Computed values

When a Si atom occupying an As lattice site (SiAs) (site 1 of 2) in In₈N₃As₅ [I4̄m2] (on 1 of 10 sublattice sites) is calculated with DFT (r2SCAN), the a is 8.017 Å, the unit-cell edge length c is 11.45 Å, the average of the 4 shortest interatomic distances from the doping site is 2.579 Å and the ΔV_atom/V_atom is -0.200 %.

When YbPdPb [P-62m] is calculated with hybrid DFT (HSE06), the DOS within ~0.2 eV of E_F is 0.385 states/eV per atom.

When a neutral Zn vacancy (site 4 of 7) in CdZn7S6Se2 [P3m1] (48-atom cell) is calculated with optPBE-vdW (remark: doubtful: the moment doesn't fit the electron count, so bands are partly filled on this k-mesh), the total magnetic moment per cell is 0.733 Bohr magnetons and the maximum atom-resolved spin moment is 0.075 Bohr magnetons.

When ytterbium iron germanide (YbFe₄Ge₂) [P4₂/mnm] is calculated with PBEsol+SOC (remark: 4f moments left out), the magnetic moment per atom is 0.6 μB/atom.

When P substituting for O (site 1 of 3) in BiBO3 [P21/c] (1 in 24) is calculated with hybrid DFT (HSE06), the a is 6.908 Å, the b-axis length is 5.116 Å, the unit-cell edge length c is 8.389 Å, the d_avg (doped site to nearest atom) is 1.919 Å and the ΔV_atom/V_atom is 4.978 %.

When the (100) surface of Cs2CaCl2I2 [I4/mmm] (5.4 Å film) is calculated with hybrid DFT (HSE06), the ionization potential (IP) is 6.3 eV.

When a (101̄0) slab of Sc-Pd-Cu-In compound Sc₄Pd₂CuIn [R3̄m] (4.1 Å thick film) is calculated with hybrid DFT (HSE06), the calculated energy band gap is 0.0 eV.

We ran DFT (r2SCAN) on a (001) slab of Ta-Mo compound Ta₃Mo₄ [I4/mmm] (11.2 Å thick film) and found that its work function is 3.8 eV.

When a Pb atom occupying a Sc lattice site (PbSc) in scandium aluminum carbide (ScAl₃C₃) [P6₃/mmc] (on 1 of 6 sublattice sites) is calculated with DFT (r2SCAN), the a is 3.363 Å, the unit-cell edge length c is 16.90 Å, the average of the 6 shortest interatomic distances from the doping site is 2.549 Å and the ΔV_atom/V_atom is 2.009 %.

When neutral antisite Ti on the As sublattice (TiAs) in titanium arsenide (Ti₄As₃) [I4̄3d] (28-atom supercell) is calculated with rSCAN, the DOS within ~0.4 eV of E_F is 0.772 states/eV per atom.

When the Ti-Au-Al compound Ti₃AuAl₂ [P4/mmm] is calculated with MACE-MPA-0 (machine-learned potential), the VRH shear modulus G is 62.68 GPa, the isotropic Young's modulus in the Voigt–Reuss–Hill (VRH) scheme is 162.6 GPa, the C11 is 203.1 GPa, the C12 is 74.79 GPa, the C13 is 114.0 GPa and the C33 is 192.5 GPa.

When a (001) slab of sodium lithium hafnium oxide (Na₂Li₂HfO₄) [C2/m] (12.2 Å thick film) is calculated with SevenNet-l3i5+D3(BJ) (machine-learned potential), the specific surface energy is 0.8 J/m².

When a S atom occupying an O lattice site (SO) (site 1 of 3) in CaSeO₄ [Cmce] (on 1 of 16 sublattice sites) is calculated with SevenNet-0 (machine-learned potential), the substitutional energy is 2.3 eV.

When the neutral C interstitial (Cᵢ) in Sr-Ir-Rh compound Sr₆IrRh [Amm2] (24-atom supercell, elemental reference states) is calculated with DFT (r2SCAN) (remark: doubtful), the E_form is 0.6 eV.

When the (11-20) surface of Fe3Ni5 [R3m] (3.7 Å film) is calculated with PET-OMat-S (machine-learned potential), the specific surface energy is 2.3 J/m².

We ran DFT (LDA) on a nanosheet of AgBSe₂ and found that its E_vac − E_CBM is 4.1 eV.

We ran DFT (r2SCAN) on a neutral Sb-on-Al antisite (next to 4 Sb) in Al5P2Sb3 [Imm2] (30-atom cell) and found that its calculated width of the largest electronic gap close to E_F is 0.320 eV and its calculated HOMO-LUMO energy gap ΔE_HL is 0.066 eV.

When a neutral H interstitial in Hg4SSe2Te [I-42m] (32-atom cell, from the pure elements) is calculated with r2SCAN+SOC (remark: doubtful: it includes the strain energy of another functional's geometry), the E_form is 0.7 eV.

When a Cd atom occupying a Si lattice site (CdSi) in iron silicide (Fe₂Si) [P3̄m1] (on 1 of 12 sublattice sites) is calculated with BEEF-vdW (remark: doubtful: it includes the strain energy of another functional's geometry), the substitutional energy is 3.6 eV.

When a (100) slab of Co-Pd-Ni compound Co₃PdNi₃ [I4mm] (3.8 Å thick film) is calculated with DFT (r2SCAN), the work function is 4.3 eV.

When PdSn [Pnma] is calculated with hybrid DFT (HSE06), the calculated energy band gap is 0.0 eV. When it is measured, the band gap is 0 eV (B31, a metal, no gap).

When a (110) slab of Mg-Pd-Zn compound MgPd₂Zn [P4/mmm] (6.2 Å thick film) is calculated with DFT (LDA) (remark: doubtful), the DOS within ~0.2 eV of E_F is 0.375 states/eV per atom.

When a neutral In vacancy (VIn) (site 2 of 3) in indium gallium phosphide (In₃GaP₄) [I2₁2₁2₁] (32-atom supercell, elemental reference states) is calculated with PET-OMat-S (machine-learned potential), the E_form is 3.9 eV.

When a neutral Zn vacancy (VZn) in Y-Zr-Zn compound YZrZn₄ [F4̄3m] (24-atom supercell, elemental reference states) is calculated with hybrid DFT (HSE06) (remark: doubtful: it includes the strain energy of another functional's geometry), the E_form is 1.6 eV.